Calculated properties

1. LaPtAu2 (C2/c, monoclinic): AM05 atomic volume 21.0 A^3/atom